Task: estimate the r2SCAN+U result for Ba4FeRuO8 [Cmmm, #65] (300 K).
Answer: lattice thermal conductivity along the a axis within a single 100 nm grain 3.8 W/mK, lattice thermal conductivity along the b axis within a single 100 nm grain 2.2 W/mK and intragranular κ_lat along the c axis (grain size 100 nm) 3.7 W/mK

Q: What does DFT (r2SCAN) give for Sr2Pd3O8 [C2/m]?
A: The effective longitudinal optical phonon frequency is 51 meV.

Task: estimate the DFT (r2SCAN) result for La2ScAlO6 [P2_1/c, #14] (300 K).
Answer: force from third-order IFCs as % of that from second-order IFCs at classical thermal displacements 12, four-phonon percentage of the total scattering rate of heat-carrying phonons 7 and percentage of lattice thermal conductivity from wave-like tunnelling 12

Q: What does r2SCAN+rVV10 give for C4H16B2N2 [P-1, #2]?
A: The average C vibrational frequency ωav is 752 cm^-1, the average H vibrational frequency ωav is 1599 cm^-1, the average B vibrational frequency ωav is 724 cm^-1 and the average N vibrational frequency ωav is 792 cm^-1.